Simulation summary

Pb₆Ba₂Se₅S₃ [I4/mmm] was studied in HSE, where its formation energy from the elements equals -0.98 eV atom⁻¹.

Within PET-OMat-S (machine-learned potential), PtCuNb₁₆ [Cmmm] is found to have a formation energy from the elements of -0.04 eV atom⁻¹.

A neutral Cl(Br) center (1-fold site) in ZrRb₂ClBr₅ [I4mm] (periodic cell with 36 atoms) was studied in HSE, where its computed largest gap near E_F equals 3.864 eV and its computed energy of the lowest unoccupied state relative to the highest occupied state equals 3.864 eV.

Within TM, Nb₃Ta₂Zr (110) [P4/mmm] (film 9.3 angstroms in thickness) is found to have an electron work function of 4.55 eV.

Sr2AuAg3Al4 [P-4m2] was studied in r²SCAN, where its lattice parameter a equals 4.477 Å and its lattice parameter c equals 10.88 Å.

Sb₅Se₈ (001) [F4̄3m] (film 11.7 angstroms in thickness) was studied in HSE, where its electron work function equals 4.79 eV.

Within HSE, a Cu(Zn) center in AlGaZnS₄ [I4̄] (1 in every 5 substituted) is found to have a computed largest gap near E_F of 2.458 eV, a computed energy of the lowest unoccupied state relative to the highest occupied state of 1.220 eV, a M_tot per cell of 1 μ_B and a maximum spin magnetic moment on a single atom of 0.521 μ_B.

A neutral V(Na) center in Na₂CsH₂F [Immm] (30-site supercell, all Δμ = 0 relative to the elemental phases) was studied in r2SCAN+D4, where its formation energy E_f equals 3.19 eV.

A neutral Co(Si) center in Co₇Ge₂Si₂ [P6̄m2] (periodic cell with 33 atoms) was studied in PBEsol+DMFT, where its largest local d moment surviving at long times in the paramagnet equals 1.190 μ_B and its largest instantaneous d-shell magnetic moment equals 1.736 μ_B.

Within GGA-PBEsol, Al₂CoRu₂ (001) [I4/mmm] (film 14.0 angstroms in thickness) is found to have an electron work function of 3.30 eV.

A neutral V(Se) center in MnCuSeTe [Cm] (periodic cell with 32 atoms) was studied in r²SCAN, where its electronic DOS in a window of about ±0.4 eV centered on the Fermi energy equals 0.500 states/eV per atom, its electron spin polarization in an energy window around E_F equals 1.32 %, its M_tot per cell equals 0.515 μ_B and its maximum spin magnetic moment on a single atom equals 4.317 μ_B.

Within BEEF-vdW, Pt4Se3S [Pm-3m] is found to have a formation energy from the elements of 0.02 eV atom⁻¹.

BiHf₄AsP₂ (112̄0) [P6̄m2] (film 3.7 angstroms in thickness) was studied in r²SCAN, where its electronic DOS in a window of about ±0.2 eV centered on the Fermi energy equals 0.483 states/eV per atom.

Pt₂Ni₃U [Imm2] was studied in rVV10, where its volume equals 15.5 Å3/atom.

A Mn(Ti) center in IrTiSc [P31m] (1 in every 9 substituted) was studied in BEEF-vdW (remark: doubtful: it includes the strain energy of another functional's geometry), where its energy of substitution equals 0.45 eV.

Zr5Ti3Co2Ag6 [I4mm] was studied in GGA-PBEsol, where its computed band gap equals 0.00 eV.